Relaxed structures from a DFT study of these cases:
- bis(ethylcyclopentadienyl)ruthenium adsorbed on a full inhibitor layer of octylphosphonic acid (bound by OctPO3H2 → PC8H18O3* + ½ H2; 5.4 per nm²) on bare Cu(111)
- the reaction Ru(EtCp)2 → C14H17Ru* + H* (by C-H scission; Ru(EtCp)2 = bis(ethylcyclopentadienyl)ruthenium) at a full inhibitor layer of octylphosphonic acid (bound by OctPO3H2 → PC8H18O3* + ½ H2; 5.4 per nm²) on bare Cu(111)
- the reaction Ru(EtCp)2 → Ru(EtCp)* + EtCp* (Ru(EtCp)2 = bis(ethylcyclopentadienyl)ruthenium) at a full inhibitor layer of octylphosphonic acid (bound by OctPO3H2 → PC8H18O3* + ½ H2; 5.4 per nm²) on bare Cu(111)
- the reaction [C8H17O3P]H* + Ru(EtCp)2 → [C8H17O3P]Ru(EtCp)* + EtCpH (Ru(EtCp)2 = bis(ethylcyclopentadienyl)ruthenium) at a full inhibitor layer of octylphosphonic acid (bound by OctPO3H2 → PC8H18O3* + ½ H2; 5.4 per nm²) on bare Cu(111)
- bis(ethylcyclopentadienyl)ruthenium adsorbed on a full inhibitor layer of octylphosphonic acid (bound by OctPO3H2 → PC8H18O3* + ½ H2; 5.4 per nm²), less one molecule per cell, on bare Cu(111)
- the reaction Ru(EtCp)2 → C14H17Ru* + H* (by C-H scission; Ru(EtCp)2 = bis(ethylcyclopentadienyl)ruthenium) at a full inhibitor layer of octylphosphonic acid (bound by OctPO3H2 → PC8H18O3* + ½ H2; 5.4 per nm²), less one molecule per cell, on bare Cu(111)
- the reaction Ru(EtCp)2 → Ru(EtCp)* + EtCp* (Ru(EtCp)2 = bis(ethylcyclopentadienyl)ruthenium) at a full inhibitor layer of octylphosphonic acid (bound by OctPO3H2 → PC8H18O3* + ½ H2; 5.4 per nm²), less one molecule per cell, on bare Cu(111)
- the reaction [C8H17O3P]H* + Ru(EtCp)2 → [C8H17O3P]Ru(EtCp)* + EtCpH (Ru(EtCp)2 = bis(ethylcyclopentadienyl)ruthenium) at a full inhibitor layer of octylphosphonic acid (bound by OctPO3H2 → PC8H18O3* + ½ H2; 5.4 per nm²), less one molecule per cell, on bare Cu(111)

They can include metastable forms and reference structures, such as a clean host or a free molecule. Learned potentials proposed many of the starting structures, and made any amorphous part.

A slab (C70Cu108H144O21P7Ru), relaxed in r2SCAN+rVV10 with the first 54 atoms held:
351
Lattice="13.0813 0 0 -6.5407 11.3288 0 0 0 37.5" pbc="T T F"
Cu 2.907 0 6
Cu 7.267 0 6
Cu 11.628 0 6
Cu 0.727 1.259 6
Cu 5.087 1.259 6
Cu 9.448 1.259 6
Cu -1.454 2.518 6
Cu 2.907 2.518 6
Cu 7.267 2.518 6
Cu 0.727 3.776 6
Cu 5.087 3.776 6
Cu 9.448 3.776 6
Cu -1.454 5.035 6
Cu 2.907 5.035 6
Cu 7.267 5.035 6
Cu -3.634 6.294 6
Cu 0.727 6.294 6
Cu 5.087 6.294 6
Cu -1.454 7.553 6
Cu 2.907 7.553 6
Cu 7.267 7.553 6
Cu -3.634 8.811 6
Cu 0.727 8.811 6
Cu 5.087 8.811 6
Cu -5.814 10.07 6
Cu -1.453 10.07 6
Cu 2.907 10.07 6
Cu 1.454 0 8.056
Cu 5.814 0 8.056
Cu 10.174 0 8.056
Cu -0.727 1.259 8.056
Cu 3.634 1.259 8.056
Cu 7.994 1.259 8.056
Cu 1.454 2.518 8.056
Cu 5.814 2.518 8.056
Cu 10.174 2.518 8.056
Cu -0.727 3.776 8.056
Cu 3.634 3.776 8.056
Cu 7.994 3.776 8.056
Cu -2.907 5.035 8.056
Cu 1.454 5.035 8.056
Cu 5.814 5.035 8.056
Cu -0.727 6.294 8.056
Cu 3.634 6.294 8.056
Cu 7.994 6.294 8.056
Cu -2.907 7.553 8.056
Cu 1.454 7.553 8.056
Cu 5.814 7.553 8.056
Cu -5.087 8.811 8.056
Cu -0.727 8.811 8.056
Cu 3.634 8.811 8.056
Cu -2.907 10.07 8.056
Cu 1.454 10.07 8.056
Cu 5.814 10.07 8.056
Cu 4.33 0.007 10.124
Cu 2.173 1.239 10.095
Cu 10.907 1.25 10.099
Cu 6.519 1.256 10.125
Cu -0.016 2.525 10.097
Cu 4.354 2.49 10.099
Cu 8.704 2.514 10.104
Cu 10.883 3.737 10.112
Cu 2.17 3.77 10.111
Cu 6.543 3.758 10.112
Cu 0.004 5.02 10.087
Cu 4.346 5.023 10.094
Cu 8.702 5.009 10.105
Cu -2.198 6.288 10.086
Cu 2.181 6.27 10.148
Cu 6.535 6.28 10.114
Cu -0.014 7.548 10.072
Cu 4.341 7.506 10.12
Cu 8.712 7.557 10.094
Cu -2.2 8.803 10.094
Cu 2.181 8.789 10.134
Cu 6.556 8.796 10.117
Cu 4.341 10.045 10.073
Cu -0.008 10.052 10.076
Cu 2.178 11.303 10.088
Cu 6.521 11.29 10.102
Cu -4.379 10.067 10.185
Cu 0.708 1.247 12.037
Cu 5.075 3.727 12.049
Cu -1.469 5.029 12.05
Cu 5.078 8.749 12.035
Cu 9.416 1.238 12.055
Cu 2.883 2.496 12.093
Cu 7.242 4.986 12.145
Cu 0.684 6.281 12.081
Cu 9.444 6.257 12.065
Cu -1.493 7.531 12.113
Cu 7.273 7.564 12.143
Cu 0.681 8.846 12.113
Cu -1.447 10.088 12.058
Cu 0.734 11.293 12.092
Cu 5.048 11.319 12.088
Cu 2.858 0.014 12.239
Cu 5.088 1.237 12.217
Cu 7.277 2.483 12.179
Cu 11.621 2.477 12.191
Cu 0.707 3.774 12.15
Cu 9.481 3.773 12.174
Cu 2.899 5.012 12.189
Cu 5.089 6.281 12.166
Cu 2.901 7.538 12.205
Cu -3.597 8.838 12.165
Cu 2.893 10.057 12.178
Cu 7.221 10.061 12.25
O 0.182 7.551 13.737
O 8.186 6.678 13.794
O 4.248 10.574 13.851
O 3.401 4.264 14.029
O 5.617 5.478 13.951
O 7.512 2.414 14.121
O 0.621 3.917 14.145
O -3.073 8.374 14.133
O 5.043 1.268 14.233
O -1.109 2.089 14.233
O 9.568 3.924 14.219
O 6.761 10.171 14.207
O 2.714 0.237 14.274
O 2.635 7.804 14.259
H 4.135 8.174 14.729
P 5.355 9.981 14.733
H 10.577 1.684 14.81
P 4.626 4.709 14.83
H 1.093 5.21 14.842
P -3.918 7.286 14.804
P 1.262 7.446 14.828
H -2.328 9.499 14.795
H 5.373 2.645 14.948
P 8.735 2.827 14.902
H 9.889 5.241 14.909
O 5.091 8.423 14.877
P 4.066 0.362 14.976
H 1.504 1.214 14.992
P -0.035 2.843 15.011
O 9.64 1.562 15.154
O -1.803 10.282 15.169
O 1.251 6.012 15.442
O -3.011 6.135 15.367
O 5.318 3.477 15.509
O 1.01 1.83 15.605
H 7.577 8.676 15.761
H 0.661 9.498 15.829
H 3.628 6.529 15.967
H -1.322 4.478 16.06
C 8.337 8.026 16.203
C 0.839 8.49 16.218
H 11.876 0.404 16.32
H 7.492 4.189 16.315
C 4.185 5.653 16.292
H -1.248 7.961 16.323
C 5.243 10.648 16.394
H 3.413 2.033 16.472
C 8.235 3.413 16.511
C -0.643 3.713 16.454
C 3.812 1.026 16.618
H 3.1 10.647 16.58
H 5.117 6.016 16.734
H 7.174 6.28 16.689
H -4.017 8.691 16.681
H 6.938 1.719 16.839
H 0.222 4.265 16.839
H 2.582 4.295 16.792
H 1.716 8.541 16.871
H 6.127 10.294 16.935
H -4.539 11.209 16.934
H 9.093 3.893 16.991
C -0.377 7.968 16.985
H 4.793 1.148 17.088
H 3.871 9.153 17.11
C 3.963 10.246 17.122
H 10.923 2.364 17.202
C 7.743 7.052 17.216
C 3.373 4.849 17.309
H -0.206 6.923 17.266
C 7.632 2.34 17.415
C 2.87 0.216 17.51
C -1.309 2.94 17.584
H 8.553 6.535 17.743
H 5.941 8.117 17.691
H 8.421 1.669 17.775
H 4.015 4.097 17.781
H 2.058 6.437 17.886
H -3.161 10.644 17.873
H -0.607 2.215 18.013
H -0.869 9.82 17.979
H 6.075 3.584 18.159
H -2.434 4.666 18.201
C 6.837 7.763 18.216
C -0.686 8.77 18.242
H 1.924 1.969 18.279
H -2.769 8.248 18.331
C 2.749 5.74 18.373
H 10.567 0.487 18.597
C 6.9 2.994 18.576
H 7.346 8.665 18.586
C 3.94 10.723 18.568
C 2.396 1.065 18.682
C -1.795 3.902 18.665
H 3.529 6.355 18.842
H 1.799 10.692 18.814
H 0.188 8.764 18.906
H 0.539 0.037 19.043
H 1.29 4.279 18.983
H 5.885 6.013 19.045
C -1.886 8.198 18.982
H 5.751 1.255 19.149
H 7.567 3.717 19.065
H -0.938 4.452 19.075
H 4.826 10.335 19.089
H -1.72 7.127 19.164
H 3.265 1.409 19.259
H 2.594 9.197 19.272
C 2.688 10.292 19.32
H 9.709 2.624 19.369
C 6.417 6.905 19.403
C 2.004 4.968 19.452
C 1.417 0.368 19.615
C 6.355 2.04 19.626
C 10.524 3.224 19.793
H 4.664 8.068 19.847
H 0.501 6.445 19.89
H 7.31 6.535 19.923
H 2.709 4.331 20.003
H -4.667 10.788 20.029
H 7.184 1.52 20.123
H 4.673 3.266 20.132
H -4.31 8.504 20.222
H -2.32 9.958 20.155
H 0.52 2.185 20.321
H 11.181 2.513 20.311
H 9.275 4.904 20.253
C -2.207 8.875 20.306
C 1.274 5.879 20.428
C 5.533 7.666 20.385
C 0.972 1.28 20.749
C 5.51 2.781 20.653
H 9.333 0.494 20.828
C 9.937 4.211 20.791
H 1.979 6.627 20.812
H 6.08 8.542 20.763
C 2.693 10.73 20.777
C -3.485 8.313 20.918
H -3.399 7.22 20.987
H -1.361 8.751 20.992
H 6.101 3.6 21.085
H 0.557 10.704 21.085
H 12.186 0.299 21.182
H -0.069 4.397 21.229
H -2.345 4.832 21.216
H 4.539 5.929 21.181
H 1.857 1.626 21.298
H 3.587 10.324 21.269
H 4.391 1.075 21.352
H 8.402 2.872 21.471
H 1.357 9.206 21.512
C 0.643 5.144 21.602
C 5.043 6.829 21.56
C 1.46 10.299 21.56
C -0.008 0.648 21.726
C 4.961 1.914 21.775
C 9.153 3.541 21.91
H 3.234 7.935 21.903
H 1.417 4.573 22.132
H 5.903 6.471 22.143
H -0.863 6.607 22.061
H 3.251 3.148 22.163
H 7.807 5.179 22.231
H -6.094 11.083 22.175
H 5.793 1.46 22.33
C -3.843 8.864 22.294
H -3.825 9.961 22.266
H -0.875 2.503 22.363
H 9.822 2.898 22.497
C 4.097 7.586 22.483
H -4.876 8.581 22.527
C -0.059 6.073 22.582
C 4.073 2.698 22.733
C -0.437 1.612 22.825
C 8.452 4.527 22.834
H 0.65 6.842 22.912
H 4.595 8.489 22.85
C 1.511 10.739 23.018
H 8.13 0.505 23.058
H 4.64 3.538 23.149
H -1.889 8.649 23.223
H 10.759 0.651 23.281
H 9.198 5.184 23.297
H 3.098 5.853 23.319
H 0.453 1.967 23.361
H -2.951 7.264 23.441
C -2.924 8.357 23.397
H -0.624 10.634 23.384
H 2.926 1.009 23.461
H 6.915 3.139 23.459
H -1.376 4.607 23.498
H 2.431 10.353 23.474
C 3.626 6.748 23.663
C 11.652 1.003 23.803
C -0.623 5.343 23.795
C 0.309 10.276 23.826
C 3.512 1.844 23.859
C 7.625 3.837 23.909
H 0.26 9.184 23.855
H 6.544 9.336 23.876
H 12.092 0.15 24.326
H 0.168 4.805 24.325
H 4.475 6.425 24.271
H 2.951 7.309 24.313
H -3.229 8.735 24.374
H 4.318 1.423 24.468
H 2.862 2.42 24.521
H 7.055 4.555 24.503
H -1.09 6.033 24.501
H 7.963 7.143 24.533
H 11.335 1.725 24.561
H 8.262 3.265 24.589
C 6.423 8.75 24.775
H 0.348 10.634 24.857
C 7.175 7.584 25.125
H -3.57 10.901 25.415
H 0.819 1.217 25.641
C 5.489 9.005 25.826
H 8.947 5.47 25.911
H 4.773 9.813 25.86
C 6.721 7.115 26.401
C -3.942 10.57 26.373
Ru 7.51 9.144 26.611
C 0.838 1.13 26.731
H 6.616 5.03 26.784
C 5.676 8.001 26.827
H -2.685 8.767 26.817
H 2.564 2.418 27.016
H 1.018 3.278 27.031
C 8.682 5.608 26.962
H -0.205 1.086 27.059
C 7.195 5.896 27.13
C -3.474 9.441 27.115
C -5.004 11.192 27.106
C 1.522 2.359 27.336
H 9.275 6.44 27.346
H 8.966 4.7 27.495
H 5.131 7.921 27.756
H 6.957 6.012 28.192
C -4.244 9.358 28.318
C -5.185 10.436 28.311
H 1.513 2.311 28.426
H -4.14 8.61 29.089
H -5.916 10.646 29.078
